First-principles data

## Tl3PbCu2F9 [C2/m]
DFT (r2SCAN) results
magnetic moment: 0.0 Bohr magnetons per atom

## half-Heusler MnIrSb
DFT (r2SCAN) results
magnetic moment: 1.1 Bohr magnetons per atom
measured: saturation moment per atom = 1.27 μB (C1_b half-Heusler)

## TiNi12Zn3 [P4/mmm]
DFT (r2SCAN) results
magnetic moment: 0.3 Bohr magnetons per atom

## Mg2Ru7O18 [P-1]
DFT (r2SCAN) results
magnetic moment: 0.0 Bohr magnetons per atom

## Na3Li2Co3N3 [P-62m]
DFT (r2SCAN) results
magnetic moment: 0.0 Bohr magnetons per atom

## LaNi2Pt [R-3m]
DFT (r2SCAN) results
magnetic moment: 0.0 Bohr magnetons per atom

## KCoFe2Br8 [P1]
r2SCAN+U+rVV10 results
magnetic moment: 0.5 Bohr magnetons per atom

## K4In3RuO8 [R-3m]
DFT (r2SCAN) results
magnetic moment: 0.0 Bohr magnetons per atom

## CoRhS4 [P21/c]
DFT (r2SCAN) results
magnetic moment: 0.3 Bohr magnetons per atom

## Li2ReF6 [P42/mnm]
DFT (r2SCAN) results
magnetic moment: 0.0 Bohr magnetons per atom

## AgBiCo2F8 [Cmmm]
r2SCAN+U results
magnetic moment: 0.0 Bohr magnetons per atom

## Sc5TiAg4 [P4/mmm]
DFT (r2SCAN) results
magnetic moment: 0.0 Bohr magnetons per atom

## pseudo-hollandite TlCr5Se8
DFT (r2SCAN) results
magnetic moment: 1.1 Bohr magnetons per atom

## La3GdO [Pm-3m]
r2SCAN+rVV10 results
magnetic moment: 0.0 Bohr magnetons per atom

## BaCrS3 [Pnma]
DFT (r2SCAN) results
magnetic moment: 0.0 Bohr magnetons per atom

## Y6AuC3 [P21/m]
DFT (r2SCAN) results
magnetic moment: 0.0 Bohr magnetons per atom

## MgNiW2O8 [P1]
r2SCAN+U results
magnetic moment: 0.0 Bohr magnetons per atom

## Ti5Nb2Pd [I4/mmm]
DFT (r2SCAN) results
magnetic moment: 0.0 Bohr magnetons per atom

## NiMnSe2 [P-4m2]
r2SCAN+rVV10 results
magnetic moment: 0.8 Bohr magnetons per atom

## NiPd12Au6 [R-3]
DFT (r2SCAN) results
magnetic moment: 0.2 Bohr magnetons per atom

## Ti2Ir3Sn2 [R3m]
DFT (r2SCAN) results
magnetic moment: 0.1 Bohr magnetons per atom

## CrMn4Al3 [P4/mmm]
DFT (r2SCAN) results
magnetic moment: 0.0 Bohr magnetons per atom

## Sc3CuN [Pm-3m]
DFT (r2SCAN) results
magnetic moment: 0.2 Bohr magnetons per atom

## Ca2Ru2Zn15 [R-3m]
DFT (r2SCAN) results
magnetic moment: 0.0 Bohr magnetons per atom

## YCr6Si6 [Amm2]
DFT (r2SCAN) results
magnetic moment: 0.0 Bohr magnetons per atom

## Ni3FeSe4 [P-43m]
DFT (r2SCAN) results
magnetic moment: 0.0 Bohr magnetons per atom

## Mn2Fe3V(PO4)6 [R3]
r2SCAN+U results
magnetic moment: 0.1 Bohr magnetons per atom

## KLi6PtO6 [R-3m]
DFT (r2SCAN) results
magnetic moment: 0.1 Bohr magnetons per atom

## Sc2CrGaC [P4/mmm]
DFT (r2SCAN) results
magnetic moment: 0.0 Bohr magnetons per atom

## K6MnF8 [Fm-3m]
r2SCAN+U results
magnetic moment: 0.3 Bohr magnetons per atom

## Li4FePdO6 [C2]
r2SCAN+U results
magnetic moment: 0.3 Bohr magnetons per atom

## Rb2Mn(HPO4)(H2PO4)F2 [P21]
r2SCAN+U results
magnetic moment: 0.2 Bohr magnetons per atom